Calculated properties

harmonic transition-state theory on r2SCAN+rVV10//rev-vdW-DF2 gives CH₃C(N)NC(CH₂)CH₂(ads) → CH₂C(CH₂)NC(CH₂)N(ads) + H(ads) on Ni-terminated δ-Ni₂Si(100) (axes b < a < c) (remark: the same calculation in rev-vdW-DF2 missed its lab check on barriers) a log₁₀ of the forward rate constant kf (s⁻¹) at 200 °C of 1.5, a log₁₀ of the forward rate constant kf (s⁻¹) at 300 °C of 3.3, a log₁₀ of the forward rate constant kf (s⁻¹) at 400 °C of 4.7 and a log10 of the reverse rate constant in s⁻¹ at 300 °C, per site at unit coverages of 10.3.